DFT results

When Ru₂TaV₃ in P4/mmm is calculated with r²SCAN, the room-temperature resistivity is 64.5 μΩ-cm.
When GaTiW₆ in Amm2 is calculated with PBEsol, the room-temperature resistivity is 71.7 μΩ-cm.
We ran r²SCAN on Mo₂Nb₃Ru in P4/mmm (on the lattice of V3Mo2Ru) and found that its room-temperature resistivity is 7.7 μΩ-cm.
When RhSr₂Zn in R3m is calculated with r²SCAN, the room-temperature resistivity is 16.6 μΩ-cm.